DFT results

Task: estimate the ωB97X-D3(BJ) result for gaseous GeMeCl2⁻ (singlet, anion of: dichloro(methyl)germanium).
Answer: stockholder (Hirshfeld) charge on Ge 0.00 e, net Hirshfeld charge on the Me ligand -0.25 e and charge on each chlorine atom by Hirshfeld partitioning -0.38 e

Q: What does PBE0-D3(BJ)//ωB97X-D3(BJ) give for the Co(CO)₂ + F⁻ channel of DEA to gaseous CoF(CO)₂ (remark: not checked against measurements; the double hybrid and the other functionals disagree)?
A: The thermochemical threshold at 0 K is 1.37 eV.

Q: What does LDA give for polar orthorhombic (Pca21) ZrO2 with Ba on 9.38% of the cation sites and compensating vacancies on 4.69% of the O sites (stress-free, one quasi-random Zr29Ba3O61 cell, single domain, axis 1 the long one and 3 along the polarization as counted from fluorite) (remark: not checked against measurements; the polar phase is strongly distorted)?
A: The elastic stiffness constant C11 is 284 GPa, the elastic stiffness constant C22 is 313 GPa, the elastic stiffness constant C33 is 333 GPa, the elastic stiffness constant C23 is 114 GPa, the elastic stiffness constant C13 is 111 GPa and the elastic stiffness constant C12 is 117 GPa.

Task: estimate the RPBE on rescaled r2SCAN geometries result for a self-supporting film (orientation (101̄0), thickness 1.12 nm) of molybdenum phosphide (No. 187) (8 atomic layers, unlike faces with the top one P-terminated, with 9.7 F atoms/nm² adsorbed in an ordered layer on the top face).
Answer: Fermi-level DOS normalized per conductor atom 0.584 states/(eV atom)

Task: estimate the r2SCAN+rVV10//PBE0-D3(BJ) result for the gas-phase reaction MoH2Cp2 → MoCp2 + H2 (remark: not checked against measurements).
Answer: 298 K enthalpy of reaction 115.9 kJ/mol

Q: What does PBE0-D3(BJ)//ωB97X-D3(BJ) give for the gas-phase dissociative electron attachment e⁻ + BMe2(OAc) → BMe2 + OAc⁻ (remark: not checked against measurements)?
A: The thermochemical threshold at 0 K is 2.46 eV.

Q: What does ωB97M-V//ωB97X-D3(BJ) give for the CrOCl₃ + Cl⁺ + 2e⁻ channel in the electron ionization of gas-phase CrOCl₄ (remark: not checked against measurements; spin-contaminated)?
A: The thermochemical threshold at 0 K is 13.54 eV.

Q: What does PBEsol give for the 8-formula-unit anatase TiO₂ cell containing 1 Lu_Ti and 1 F_O (lowest arrangement found, stress-free, space group Cmm2) (remark: not checked against measurements; 4f levels left out)?
A: The calculated band-gap energy is 2.1 eV.

Q: What does PBE0-D3(BJ) on r2SCAN+rVV10 geometries give for the reaction P-O + H2 → P-H + H-O of one molecule with one P-O bond in phosphosilicate glass (P/Si molar ratio 0.125, simulated as Si₃₂P₄O₇₄) (at one 1.59 Å bond picked as typical, with the attacked P bonded to 4 O, and the leaving O to 2 P at an angle of 133° to the bond) (remark: the glass is a bond-switching model)?
A: The calculated Γ-point band gap of the cell before the molecule is introduced is 7.79 eV, the calculated Γ–Γ gap of the periodic cell at the reactant-complex geometry is 7.85 eV and the calculated supercell band gap at Γ in the product state is 7.86 eV.

Task: estimate the harmonic transition-state theory on RPBE//rev-vdW-DF2 result for the reaction Ni(CH2CHCH2)(Cp)* → Ni(CH2CHCH2)* + (Cp)* on Ni(111) (remark: the saddle is mainly another motion than the bond's breaking).
Answer: log10 kb (s⁻¹ per site, unit coverages) at 300 °C -5.3 and log10 of the reaction probability per gas-surface collision at 300 °C -15.6

Task: estimate the r2SCAN+rVV10 result for the reaction Si-CH3 + H2 → Si-H + CH4 of one molecule with one Si-CH3 bond in amorphous hydrogenated silicon carbonitride (a-SiCN:H) containing 39 at.% hydrogen (Si₃₆N₂₂C₂₈H₅₄ model) (at one 1.87 Å bond picked as typical, with the attacked Si bonded to 1 H and 3 C, and the leaving C to 3 H and 1 Si at angles of 105°, 113° and 114° to the bond, at the transition state) (remark: the glass is a bond-switching model; other bonds change too).
Answer: magnitude of the imaginary frequency with all other glass atoms fixed 1296 cm⁻¹, Si–C distance for the scissile bond (attacked to departing atom) 2.18 Å, r(Si_attacked–H_mol) for the molecule's attacking atom 1.75 Å, attacking hydrogen–transferred hydrogen separation 1.10 Å and distance d(C–H) between the leaving and transferred atoms 1.37 Å

Task: estimate the r2SCAN+rVV10 result for a surface Al atom (bonded to 6 Ni and 4 Al, and to F of the adsorbate; 0.1 Å above the adsorbate-free surface's top heavy atom) beside reacted WF6 (split into F5W (on Al and Ni) and F (on Al)) on pristine NiAl (110) facet (coverage 1.08 per nm²) (remark: other products may be lower).
Answer: smallest bond length d(Al–Ni) 2.46 Å, longest Al–Ni bond length 2.62 Å, minimum Al–Al bond length 2.82 Å, longest Al–Al bond 2.99 Å and bond length between surface Al and adsorbate F 1.82 Å

Task: estimate the r2SCAN+rVV10 result for a short-circuited TiC(111)/Al₀.₆₇Sc₀.₃₃N(0001)/TiC(111) capacitor with a wurtzite film and Ti-terminated electrodes (8 cation planes thick, ordered alloy with zigzag chains of the rarer cation, rock-salt TiC strained to fit the film, abrupt single-domain model) (remark: the same calculation in HSE06 missed its lab check; the electrode is strained by up to 7.1%; a band edge is near the Fermi level in r2SCAN+rVV10, so carriers may spill into the film).
Answer: n-type Schottky barrier with polarisation pointing away from the interface 0.66 eV, EC − EF at the interface that the polarisation points towards 0.20 eV, hole Schottky barrier height with polarization pointing away from the interface 2.55 eV and Φp (P pointing toward the interface) 3.01 eV

Task: estimate the r2SCAN-D4/SMD//B3LYP-D4 result for the reaction of HF₂⁻ with GeH(GeH₃)₂-H (a germanium cluster model) in water that breaks the Ge–H bond (6 further explicit waters, etchant at 1 mol/L, direct path with no adduct) (remark: this method missed its lab check).
Answer: complexation free energy at 25 °C (reactant complex minus separated reactants) 31.7 kJ/mol, G(TS) − ΣG(isolated reactants) at 25 °C for Ge–F formation and Ge–H scission with H transfer 126.4 kJ/mol and ΔGPC relative to isolated reactants (T = 25 °C) 27.0 kJ/mol

Q: What does rev-vdW-DF2 give for a 5-layer stack of WS2 in AbA CaC BcB CaC AbA stacking (sites lettered from the bottom, anions in capitals) (remark: not checked against measurements)?
A: The difference in mean electrostatic potential at the atomic sites (layer 2 minus layer 1, counted from the bottom) is 68.8 mV, the difference in mean electrostatic potential at the atomic sites (layer 3 minus layer 2, counted from the bottom) is 60.9 mV, the difference in mean electrostatic potential at the atomic sites (layer 4 minus layer 3, counted from the bottom) is -60.9 mV and the difference in mean electrostatic potential at the atomic sites (layer 5 minus layer 4, counted from the bottom) is -68.8 mV.

Q: What does transition-state theory on RPBE with r2SCAN+rVV10's prefactor give for a single W adatom on Ni-substituted Mo(110) (Ni in 1/4 of the top layer) (remark: not checked against measurements; the added element's arrangement is assumed; the prefactor is assumed, and may be tenfold off)?
A: The rate per path of the adatom exchange mechanism with a surface-layer atom at 25 °C is 5e-08 s⁻¹, the rate per path of the adatom exchange mechanism with a surface-layer atom at 100 °C is 0.00046 s⁻¹, the rate per path of the adatom exchange mechanism with a surface-layer atom at 250 °C is 15 s⁻¹ and the rate per path of the adatom exchange mechanism with a surface-layer atom at 400 °C is 4800 s⁻¹.